LAK on r²SCAN geometries predicts that a Ga atom (bonded to 4 O; 3.87 Å from the defect) at an O vacancy holding one H (charge -1; as H on metal; the missing O was bonded to 1 In, 1 Ga and 2 Zn; nearest metals Ga at 1.9 Å, In at 2.2 Å, Zn at 2.2 Å, Zn at 2.7 Å and Zn at 3.6 Å) in amorphous InGaZnO$_{4}$ generated with a cooling rate of 270 K/ps (remark: such values missed their lab check; a learned potential made the glass; it may ionize in a larger cell; metals trap two of the electrons, and in HSE06 such forms are almost never as stable as charge +1) has a C_Q (e²qQ/h) of ⁷¹Ga of 19.9 MHz.
r²SCAN ΔSCF predicts that F on O's site next to a vacancy of Si in α-quartz SiO2 (P3221) (charge +1, atom: Si with 1 F at 1.58 Å and 3 O at 1.61 to 1.62 Å, 1.6 Å from the defect) (remark: such values missed their lab check; an unsure alignment; the frozen core may make Si's shifts 10 to 20% too large) has a ΔBE(Si 2p) vs. defect-free bulk of 0.74 eV and an initial-state component of the silicon 2p XPS chemical shift, referenced to the defect-free host of 0.58 eV.